DFT results

Calculations on vacancy-mediated gallium diffusion in cubic NbC (space group Fm-3m) (C sublattice, paired with V_C, rich limits at the elemental references or the onset of spontaneous vacancy formation, other compounds not considered) with optB86b-vdW on r2SCAN geometries (remark: the same calculation in r2SCAN missed its lab check; diffusion in real samples may be far faster) yield an Ea for diffusion, equilibrium cv, Nb-rich of 2.86 eV and an Ea for diffusion, equilibrium cv, C-rich of 2.98 eV.